First-principles data

Sb at an Ta site in a-Ta50Si20N30, avg. over sites by DFT (r2SCAN) (remark: not checked against measurements; a learned potential made the glass; some hops differ from the host atom's; sites were chosen for an easy hop of the host's atom) -> binding energy to a neighbouring Ta vacancy (positive if they attract) 0.88 eV, activation energy of the vacancy hop relative to Ta's own (barrier difference less binding) -2.31 eV
Ti at an Ta site in a-Ir45Ta55, avg. over sites by RPBE on r2SCAN geometries (remark: not checked against measurements; a learned potential made the glass; only 2 sites gave a value; sites were chosen for an easy hop of the host's atom) -> binding energy to a neighbouring Ta vacancy (positive if they attract) -0.03 eV, barrier to hop into a neighbouring Ta vacancy 0.28 eV